DFT results

crystal, symmetry, case, method, lowest optical phonon at the zone centre (negative if imaginary) [cm⁻¹], mean electronic relative permittivity, long-wavelength refractive index (mean over directions), birefringence (extraordinary less ordinary index)
Tl2ZrF6, "P-3m1, #164", at 5 GPa, SOGGA, 53.20, 3.407, 1.846, -0.052